First-principles data

compound & system & functional & remark & result \\
\hline
clean TiN(100) & reaction [C3H3N2]* + Ru(tmm)(CO)3 → [C3H3N2]Ru(tmm)(CO)2* + CO (Ru(tmm)(CO)3 = tricarbonyl(trimethylenemethane)ruthenium) at a full inhibitor layer of imidazole (bound by imidazole → C3H3N2* + ½ H2; 3.9 per nm²), in-plane cell area 1.78 nm², pressure of the gas 10 Pa & transition-state theory on rev-vdW-DF2//r²SCAN+rVV10 & not checked against measurements; a higher saddle may lie on the way; from a constrained structure, not a true saddle; its electronic state is in doubt; other bonds change too; the top may be a constrained point on the way into the layer; with estimated vibrations & log10 of the net rate per site in s⁻¹ at 150 °C, ignoring competing reactions -13.6; log10 of the net rate per site in s⁻¹ at 250 °C, ignoring competing reactions -11.5; log10 of the net rate per site in s⁻¹ at 350 °C, ignoring competing reactions -10.0 \\
model Ru native oxide: disordered RuO$_2$ overlayer on Ru(0001), 3.8 OH per nm² & reaction O-H* + Ru(tmm)(CO)3 → O-Ru(CO)3(tmm·H)* (Ru(tmm)(CO)3 = tricarbonyl(trimethylenemethane)ruthenium) at a full inhibitor layer of bis(dimethylamino)dimethylsilane (bound by SiMe2(NMe2)2 + H* → SiC4H12N* + C2H7N; 1.9 per nm²), 1.57 nm² of surface per supercell & rev-vdW-DF2//r²SCAN+rVV10 & not checked against measurements; from a constrained structure, not a true saddle; its electronic state is in doubt; one patch of a glass that a learned potential made; the true top may be higher & E$_{TS}$ relative to the separated reactants 1.32 eV; shift of the transition-state energy by the inhibitor, inhibited less uninhibited surface, each at its best site 1.21 eV \\